Computed values

PET-OMAD-S (machine-learned potential) predicts that TaNb3P4 (space group C2) has a lowest optical phonon frequency at Γ (imaginary shown as negative) of 124.0 cm^-1.
DFT-PBEsol predicts that HgZnTe2 (space group P3m1, no. 156) has a lowest optical phonon frequency at Γ (imaginary shown as negative) of 20.79 cm^-1.
PBE+D3(BJ) predicts that WMoSe3Te (space group P3m1, no. 156) (under uniaxial strain of -0.75% in the [1-100] direction) has a lowest optical phonon frequency at Γ (imaginary shown as negative) of 29.42 cm^-1.
PET-OMAD-S (machine-learned potential) gives SiC (space group Amm2, no. 38) (under biaxial strain of +1% in the (001) plane) a lowest optical phonon frequency at Γ (imaginary shown as negative) of 175.3 cm^-1.
MACE-MPA-0+D3(BJ) (machine-learned potential) predicts that Mg2STe (space group P3m1, no. 156) ((11-20) plane strained biaxially by +2%, remaining dimensions unchanged) has a lowest optical phonon frequency at Γ (imaginary shown as negative) of 65.33 cm^-1.
PET-OMat-S (machine-learned potential) predicts that alpha-Bi (under biaxial strain of -1% in the (0001) plane) has a lowest optical phonon frequency at Γ (imaginary shown as negative) of 80.13 cm^-1.
DFT-PBEsol gives gamma-CuBr (space group F-43m, no. 216) (under biaxial strain of +1% in the (111) plane) a lowest optical phonon frequency at Γ (imaginary shown as negative) of 141.8 cm^-1.
DFT-PBEsol predicts that hexagonal InGaO3 (under uniaxial strain of -1.5% in the [0001] direction) has a lowest optical phonon frequency at Γ (imaginary shown as negative) of 83.38 cm^-1, a relative permittivity ε_r (electronic contribution, averaged over directions) of 4.523 and a n_avg (long-wavelength limit, mean over directions) of 2.127.